First-principles data

[DFT (r2SCAN)] Al- and Cl-doped o-ZrO2 (Pca2₁), Al on 6.25% of cation sites and Cl on 3.12% of anion sites, fully relaxed Zr30Al2O62Cl2 supercell, one special quasi-random structure (remark: not checked against measurements): theoretical band gap (counting any defect levels) = 4.33 eV
[DD-PBE0 on r2SCAN+rVV10 geometries] perovskite-type BaZrO3 in which indium replaces 1 of the zirconium atoms and fluorine replaces 1 of the oxygen atoms in 8 formula units, unstressed, most stable arrangement identified, Pm space group (remark: not checked against measurements; its symmetry isn't settled): theoretical band gap = 5.09 eV
[rev-vdW-DF2 with spin-orbit coupling] parallel bilayer of GaSe-type GaTe in AbbA BccB stacking, stacking order: bottom → top, anions: uppercase (remark: not checked against measurements): theoretical band gap = 0.77 eV
[DFT (r2SCAN)] polar orthorhombic HfO2 (space group Pca2_1) with 3.12% of the cations replaced by Ca and 3.12% by W, fully relaxed Hf30CaWO64 supercell, one special quasi-random structure (remark: not checked against measurements): theoretical band gap (counting any defect levels) = 2.81 eV
[HSE06 on r2SCAN+rVV10 geometries] wz-GaN:Ca,Ti with 16.7% Ca and 16.7% Ti as percentages of all cation sites, (0001) film, ε_xx = ε_yy = +2%, single SQS cell (Ga32Ca8Ti8N48) (remark: this method missed its lab check): theoretical band gap (counting any defect levels) = 2.63 eV
[DFT (r2SCAN)] tetragonal (P42/nmc) Hf0.5Zr0.5O2 with Al on 6.25% of the cation sites, Ti on 3.12% of the cation sites and compensating vacancies on 1.56% of the O sites, stress-free, one quasi-random Zr15Hf14Al2TiO63 cell (remark: not checked against measurements; the tetragonal cell is distorted, and is tetragonal only on average): theoretical band gap (counting any defect levels) = 3.58 eV
[HSE06 on r2SCAN+rVV10 geometries] ZnO in the layered hexagonal phase constrained to stay flat, with Se replacing 4.17% of the anions, no applied stress or strain, modeled with a Zn48O46Se2 cell (remark: this method missed its lab check): theoretical band gap (counting any defect levels) = 2.17 eV
[DFT (PBEsol)] Hf0.5Zr0.5O2 in the tetragonal P42/nmc structure with Eu replacing 12.5% of the cations, charge-balanced by vacancies on 3.12% of the O sites, fully relaxed Hf14Zr14Eu4O62 supercell, one special quasi-random structure (remark: not checked against measurements; the tetragonal cell is distorted, and is tetragonal only on average; nearer to cubic than to tetragonal; 4f levels left out): theoretical band gap (counting any defect levels) = 3.93 eV
[DD-PBE0 on r2SCAN+rVV10 geometries] perovskite-type BaZrO3 incorporating 1 Ga on the Zr sublattice and 1 H in the interstices per 8 formula units, unstressed, most stable arrangement identified, Pm space group (remark: not checked against measurements; its symmetry isn't settled): theoretical band gap = 5.05 eV
[DFT (r2SCAN)] layered hexagonal ZnO doped with 25 cat% Mn, held flat, fully relaxed Zn36Mn12O48 supercell, one special quasi-random structure (remark: the same calculation in HSE06 missed its lab check; a structure has almost no gap, so the k-mesh may be too coarse): theoretical band gap (counting any defect levels) = 0.00 eV
[r2SCAN+rVV10] polar Pca2₁ phase of HfO2 with 6.25 cat.% Y and compensating vacancies on 1.56% of O sites, on a (001) polar-phase template at -1% epitaxial strain, in its own energetically favored orientation, one Hf30Y2O63 quasirandom configuration (remark: not checked against measurements): theoretical band gap (counting any defect levels) = 3.82 eV
[DFT (PBEsol)] polar Pca2₁ phase of Hf0.5Zr0.5O2 with 3.12 cat.% Be and compensating vacancies on 1.56% of O sites, on a (111) polar-phase template at +2% epitaxial strain, in its own energetically favored orientation, one Zr16Hf15BeO63 quasirandom configuration (remark: not checked against measurements): theoretical band gap (counting any defect levels) = 3.85 eV
[DD-PBE0 on r2SCAN+rVV10 geometries] perovskite-type CaTiO3 in which barium replaces 1 of the calcium atoms and hafnium replaces 1 of the titanium atoms in 8 formula units, stress-free P1 structure, one SQS configuration (remark: not checked against measurements): theoretical band gap = 4.12 eV
[HSE06 on r2SCAN+rVV10 geometries] a bilayer of WSSe (Se-W-S from the bottom) on WSSe (S-W-Se from the bottom) in AbA BcB stacking, at +2% biaxial strain, sites lettered from the bottom, anions in capitals (remark: not checked against measurements): theoretical band gap = 1.52 eV
[HSE06 on r2SCAN+rVV10 geometries] antiferroelectric orthorhombic (Pbca) ZrO2 doped with nitrogen at 3.12% of the anion sites and compensated by vacancies at 1.56% of the oxygen sites, in-plane lattice fixed to that of the (001)-oriented polar phase under +2% biaxial strain, own lowest-energy orientation, Zr32O61N2 supercell (remark: not checked against measurements): theoretical band gap (counting any defect levels) = 4.53 eV
[HSE06 on r2SCAN+rVV10 geometries] P21/c monoclinic phase of Hf0.75Zr0.25O2 with Gd dopants at 6.25% of cation sites and charge-neutralizing O vacancies at 1.56% of sites, fully relaxed Hf23Zr7Gd2O63 supercell, one special quasi-random structure (remark: not checked against measurements; 4f levels left out): theoretical band gap (counting any defect levels) = 5.34 eV
[HSE06 on r2SCAN+rVV10 geometries] Sr5Ti4O13 in the Ruddlesden-Popper structure with lanthanum and sodium dopants on strontium sites (2 La and 2 Na in 2 formula units), most stable of the configurations tested, unstressed, P1 space group (remark: not checked against measurements; its symmetry isn't settled): theoretical band gap = 3.56 eV
[DD-PBE0 on r2SCAN+rVV10 geometries] rock-salt MgO with 4 Cd for Mg in 16 formula units, one quasi-random cell, stress-free, space group P1 (remark: not checked against measurements): theoretical band gap = 4.38 eV
[HSE06 on r2SCAN+rVV10 geometries] wz-AlN:Mg,Si with 16.7% Mg and 16.7% Si as percentages of all cation sites, (0001) film, +1% biaxial strain, Al32Mg8Si8N48 SQS cell, homogeneous polarization switching via the h-BN-like structure: theoretical band gap (at the transition state) = 4.28 eV
[HSE06 on r2SCAN+rVV10 geometries] RP-phase Ba4Hf3O10, epitaxial (001) film, +2% in-plane biaxial strain, I4/mmm symmetry (remark: not checked against measurements; functionals give different space groups): theoretical band gap = 5.00 eV
[HSE06 on r2SCAN+rVV10 geometries] wz-ZnO:Li,B with 4.17% Li and 4.17% B as percentages of all cation sites, fully relaxed Zn44Li2B2O48 supercell, one special quasi-random structure (remark: this method missed its lab check): theoretical band gap (counting any defect levels) = 2.59 eV
[HSE06 on r2SCAN+rVV10 geometries] polar Pca2₁ phase of ZrO2 with 3.12 cat.% Be and compensating vacancies on 1.56% of O sites, (111) film biaxially strained by -2%, one Zr31BeO63 SQS, P reversal in 32 f.u., lowest path found, path unconstrained: theoretical band gap (at the transition state) = 5.48 eV
[DFT (PBEsol)] NbOI2-type TaOBrI monolayer, Br/I bridge-ordered, metals dimerized across Br, polar initial guess, then relaxed (remark: not checked against measurements; it has no polar well): theoretical band gap = 0.81 eV
[HSE06 on r2SCAN+rVV10 geometries] Li/Al co-doped zinc-blende ZnO (8.33% Li and 8.33% Al, as fractions of cation sites), fully relaxed Zn40Li4Al4O48 supercell, one special quasi-random structure (remark: this method missed its lab check): theoretical band gap (counting any defect levels) = 2.61 eV